Simulation summary

formula  case  functional  remark  TS energy vs. gas-phase reactant [eV]
dissociation of adsorbed CH3CH(CH3)OH into adsorbed CH3CH(CH2)OH and H on Cl-precovered Ru(0001) (5.9 Cl atoms per nm²)  1.02 nm² surface supercell  RPBE//rev-vdW-DF2  any barrier to entering the layer is left out  1.13
(CH3)2NNH2* dissociation into N(CH3)2* and NH2* on Mo(110) with 3.6 preadsorbed PF3 per nm²  1.12 nm² surface supercell  RPBE//rev-vdW-DF2  any barrier to entering the layer is left out  -0.23